Computed values

Task: estimate the r2SCAN+rVV10 result for a supported Mn_6 cluster on bare TaC(100) (lowest-energy 2D structure, lying flat).
Answer: min. d(Mn–Mn), intracluster 2.78 Å, closest contact with a surface C atom 2.04 Å, cluster net charge from Bader analysis 1.70 e, net spin magnetization of the cluster by Hirshfeld partitioning 0.0 μB and E_adh, frozen free-cluster reference (positive = bound) 12.95 eV